Calculated properties

We ran SCAN on CaCu4SbAs (Cmmm) and found that its D(E) averaged from about 0.4 eV below to about 0.4 eV above E<sub>F</sub> is 0.225 states/eV per atom.